Calculated properties

Zr at the fcc Rh Σ5 (310)[001] symmetric tilt GB (1 solute atom per 0.91 nm²) was studied in PBEsol (remark: the same calculation in r2SCAN missed its lab check), where its segregation energy from a substitutional site in bulk Rh (negative if bound) (most stable site) equals -1.01 eV.